Q: What does r2SCAN give for tetragonal Ca2Rh5GaGe2 [P4/mbm, No. 127]?
A: The interband ε2 (0.5 eV) is 45, the interband ε2 (0.75 eV) is 31, the interband ε2 (1 eV) is 36, the interband ε2 (1.25 eV) is 26, the interband ε2 (1.5 eV) is 19 and the interband ε2 (2 eV) is 22.

Q: What does r2SCAN give for rhombohedral SrCa3Pt8 [R3m, No. 160]?
A: The absorption of a small sphere in water (400 to 700 nm) is 20 μm²/μm³ and the absorption of a small sphere in water (700 to 1350 nm) is 4.9 μm²/μm³.

Q: What does r2SCAN give for triclinic FeAl2Se3S [P1, No. 1]?
A: The bulk over shear modulus is 1.80, the longitudinal sound speed is 4.45 km/s, the transverse sound speed is 2.52 km/s, the mean sound speed is 2.80 km/s, the Debye temperature is 290 K and the minimum lattice thermal conductivity is 0.64 W/(m K).

Q: What does r2SCAN give for monoclinic manganese aluminum germanide [Cm, No. 8]?
A: The colour CIELAB (L*) is 78, the colour CIELAB (a*) is 1, the colour CIELAB (b*) is -2 and the colour CIELAB (C*) is 2.

Task: estimate the r2SCAN result for hexagonal scandium monoselenide [P6_3/mmc, No. 194].
Answer: interband ε2 (3 eV) 4.2 and interband ε2 (5 eV) 10

Q: What does r2SCAN give for orthorhombic Pd4BiSe [Imma, No. 74]?
A: The colour CIELAB (L*) is 78, the colour CIELAB (a*) is 3, the colour CIELAB (b*) is 3 and the colour CIELAB (C*) is 4.

Q: What does HSE06 give for trigonal Li3LuAs2 [P-3m1, No. 164]?
A: The computed least direct gap is 1.96 eV and the computed band gap with spin-orbit coupling is 0.61 eV.

Q: What does r²SCAN+rVV10 give for orthorhombic MgMnSe2 [Pna2_1, No. 33]?
A: The field gradient Vzz (Mg) is 0.088 ×10²¹ V/m², the field gradient's asymmetry (Mg) is 0.52, the quadrupole coupling size (Mg) is 0.424 MHz, the highest NQR line (Mg) is 0.121 MHz, the field gradient Vzz (Mn) is -0.067 ×10²¹ V/m² and the field gradient's asymmetry (Mn) is 0.25.